Computed values

formula  symmetry  case  functional  remark  direction-averaged optical dielectric constant  long-wavelength refractive index n$_{∞}$ averaged over polarisation directions  expt.
zinc blende ZnO  -  -  DFT (PBEsol)  doubtful  6.388  2.527  ZnO (wurtzite, P63mc): electronic permittivity = 3.7 (298 K); ZnO (zincite, P63mc): refractive index = 2
MoSeTe  P-6m2, no. 187  (0001) biaxial strain, ε = +1%  PBE+D3(BJ)  doubtful  17.05  4.129  -